With r2SCAN, we obtain for Ta12P7 in P-6 a reflectance (450 nm) of 53 %, a reflectance (550 nm) of 55 %, a reflectance (633 nm) of 60 % and a reflectance (650 nm) of 60 %.
With r2SCAN, we obtain for ZrCoIr2 in P4/mmm a nearest neighbours (Co–Ir) of 2.74 Å and a nearest neighbours (Zr–Ir) of 2.74 Å.
With r2SCAN, we obtain for CuCeSrSeS2 in Cmcm a band centre from the valence band top (filled shells, Se 4p) of -3.65 eV, an electrons per atom (filled shells, S 3p) of 4.9 and a band centre from the valence band top (filled shells, S 3p) of -3.52 eV.
Calculations on RbKFeBr4 in P-1 with r2SCAN+U+rVV10 yield a formation energy of -1.50 eV per atom.